crystal; symmetry; theory; remark; result
cubic CrN; -; CHGNet 0.3.0 (machine-learned potential); not the ground state; "longitudinal acoustic velocity (polycrystalline average) 6.040 km s⁻¹; isotropic aggregate VS 2.711 km s⁻¹; Debye temperature derived from elastic moduli 437.8 K"
tetragonal SnHgS2 (tin mercury sulfide); P4/mmm; vdW-DF-C09; without LO-TO splitting; ω_max(Γ) 211 cm-1